Calculated properties

## Ga2 N1 P1 (space group P-4m2), [100] axis strained uniaxially by -1.2%
PBE results
remark: without LO-TO splitting
highest phonon wavenumber at q = 0 (without LO–TO splitting): 484 1/cm

## fluorite-type terbium dihydride
PBEsol results
remark: not the ground state
magnetic moment: 1.97 Bohr magnetons per atom

## Al1 Nb2 Ta1 W4 (space group P4/mmm), (110)-plane biaxial strain: +3.6%
SCAN results
DOS within ~0.2 eV of EF: 0.897 states/eV per atom

## In2 Ni3 Pd3 (space group R3m), pressure: 3 GPa
PBEsol results
volume per atom: 14.0 Å³/atom

## Fe1 Pb2 Ru3 Zn2 (space group I4mm)
LDA results
magnetic moment: 0.36 Bohr magnetons per atom

## Mo1 Nb1 Si6 W1 (space group Fmm2)
PET-MAD-S 1.6 (machine-learned potential) results
remark: without LO-TO splitting
highest phonon wavenumber at q = 0 (without LO–TO splitting): 411 1/cm

## calcite-type manganous carbonate, +2% biaxial strain parallel to (10-10), zero out-of-plane strain
PBEsol results
magnetic moment: 0.00 Bohr magnetons per atom

## ZrSiC2 (space group P3m1)
r2SCAN results
theoretical bandgap: 0.98 eV

## Al2 As1 Sb1 (space group P3m1), (0001)-plane biaxial strain: -1%
PET-OMAD-S (machine-learned potential) results
strain energy: 1.917 meV per atom
average of the two in-plane principal stresses (tension taken as positive): -1.219 GPa

## Pd1 Si2 Ti1 (space group Pmn21), (001)-plane biaxial strain: -3%
PBE results
distance from titanium to the furthest atom in its first coordination sphere: 3.380 Å
perpendicular strain ε⊥ along the (001) normal: 2.904 %

## rhombohedral BiFeO3 (space group R3c), +1% biaxial strain in the (0001) plane
PBE results
magnetic moment: 0.00 Bohr magnetons per atom
experiment: BiFeO3 (perovskite): saturation moment per atom = 0.01 μB (in a saturating field, 5 K, weak ferromagnetism of canted antiferromagnet, epitaxial film, SQUID magnetometry)

## Al1 Ga1 Sb2 (space group Cm)
r2SCAN results
DOS within ~0.2 eV of EF: 0.362 states/eV per atom
mean Fermi speed: 9.756 10⁵ m/s